Task: estimate the transition-state theory on HSE06-D3(BJ)//r2SCAN+rVV10 result for the reaction O-Si(OEt)3* + N2H4 → O-Si(OEt)2(NHNH2)* + EtOH (co-reactant's ligand exchange; following O-H* + Si(OEt)4 → O-Si(OEt)3* + EtOH; the grafted Si is bonded to one O of the surface) on α-cristobalite SiO2(101) with 4.9 single silanols per nm² (1.63 nm² cell) (remark: r2SCAN+rVV10 missed its lab check on barriers; a higher saddle may lie on the way).
Answer: log10 of the rate constant of crossing the barrier in s⁻¹ (from the adsorbed state, 300 °C) -0.4 and log10 of the rate constant of crossing the barrier in s⁻¹ (from the adsorbed state, 400 °C) 1.3

Task: estimate the transition-state theory on HSE06-D3(BJ)//r2SCAN+rVV10 with a ωB97M-V cluster correction result for the reaction GeCl4(g) + H* → GeCl3* + HCl(g) (exchange with a surface group; the two bonds swap partners) at a surface Si atom on Si(111) surface covered with adsorbed hydrogen (surface supercell of 1.15 nm²) (remark: not checked against measurements).
Answer: log10 of the rate constant of crossing the barrier in s⁻¹ (from the adsorbed state, 800 °C) 1.8 and log10 of the rate constant of crossing the barrier in s⁻¹ (from the adsorbed state, 1000 °C) 3.7

Task: estimate the transition-state theory on HSE06-D3(BJ)//r2SCAN+rVV10 result for the reaction O-Ti(OiPr)3* → O-TiH(OiPr)2* + Me2C=O (β-hydride elimination; following O-H* + Ti(OiPr)4 → O-Ti(OiPr)3* + iPrOH; the grafted Ti is bonded to one O and one OH of the surface) on hydroxylated anatase TiO2(001) with 4.7 terminal OH/nm² (surface supercell of 1.28 nm²) (remark: not checked against measurements; the products lie above the transition state; the saddle may be that of another motion).
Answer: log10 of the rate constant of crossing the barrier in s⁻¹ (100 °C) -15.9, log10 of the rate constant of crossing the barrier in s⁻¹ (200 °C) -9.8, log10 of the rate constant of crossing the barrier in s⁻¹ (300 °C) -5.8 and log10 of the rate constant of crossing the barrier in s⁻¹ (400 °C) -2.9

Q: What does transition-state theory on rev-vdW-DF2//r2SCAN+rVV10 give for the reaction O-H* + SiI4 → O-SiI3* + HI (first ligand exchange) on hydroxylated monoclinic HfO2(-111), with 2.3 terminal OH and 2.3 bridging OH per nm² (simulation cell of area 1.31 nm²) (remark: r2SCAN+rVV10 missed its lab check on barriers; a higher saddle may lie on the way; the reference surface relaxed to a lower form; the saddle may be that of another motion; the surface rearranged as it relaxed)?
A: The log10 of the rate constant of crossing the barrier in s⁻¹ (from an intermediate, 100 °C) is 6.4, the log10 of the rate constant of crossing the barrier in s⁻¹ (from an intermediate, 200 °C) is 7.8, the log10 of the rate constant of crossing the barrier in s⁻¹ (from an intermediate, 300 °C) is 8.8 and the log10 of the rate constant of crossing the barrier in s⁻¹ (from an intermediate, 400 °C) is 9.4.

Q: What does transition-state theory on HSE06-D3(BJ)//r2SCAN+rVV10 give for the etch step (*GeH)(*Si)2SiH + HF(g) → (*Si)2SiHF + *GeH2 (HF breaking the Si-Ge dimer bond) on H-covered Si0.5Ge0.5(100) surface (2×1, 1 H on each dimer atom) (1.22 nm² surface cell, reaction at Si breaking its 2.46 Å bond, initial-state bond distances 1.49 Å (H), 2.35 Å (Si), 2.36 Å (Si) and 2.46 Å (Ge)) (remark: r2SCAN+rVV10 missed its lab check on barriers; one random arrangement of the alloy)?
A: The log10 of the rate constant of crossing the barrier in s⁻¹ (from the adsorbed state, 25 °C) is -12.6 and the log10 of the rate constant of crossing the barrier in s⁻¹ (from the adsorbed state, 250 °C) is -1.9.

Task: estimate the transition-state theory on HSE06-D3(BJ)//r2SCAN+rVV10 with a ωB97M-V cluster correction result for the etch step (*N)2(*NH)Si(SH) + HCl(g) → (*N)2(*NH)SiCl + H2S(g) (HCl replacing SH) on NH2/NH-terminated β-Si3N4(0001) (6.0 NH2/nm², 6.0 NH/nm²) (in-plane cell area of 1.50 nm²) (remark: r2SCAN+rVV10 missed its lab check on barriers; a higher saddle may lie on the way; a lower path may exist; a proton is already shared or passed in the adsorbed state; the saddle may be that of another motion).
Answer: log10 of the rate constant of crossing the barrier in s⁻¹ (from the adsorbed state, 25 °C) -23.3, log10 of the rate constant of crossing the barrier in s⁻¹ (from the adsorbed state, 250 °C) -7.2 and log10 of the rate constant of crossing the barrier in s⁻¹ (from the adsorbed state, 600 °C) 1.5

Task: estimate the transition-state theory on HSE06-D3(BJ)//r2SCAN+rVV10 result for the reaction GaCl3(g) + H* → GaCl2* + HCl(g) (exchange with a surface group; the molecule's Cl atom bonds to the surface group's H atom, and the rest of the molecule stays on the surface) at a surface N atom on H-covered InN(000-1) surface (H on 3 of every 4 surface atoms, 1.30 nm² slab cell) (remark: not checked against measurements; the products lie above the transition state; the saddle may be that of another motion).
Answer: log10 of the rate constant of crossing the barrier in s⁻¹ (from the adsorbed state, 400 °C) -8.3, log10 of the rate constant of crossing the barrier in s⁻¹ (from the adsorbed state, 550 °C) -4.1 and log10 of the rate constant of crossing the barrier in s⁻¹ (from the adsorbed state, 700 °C) -1.2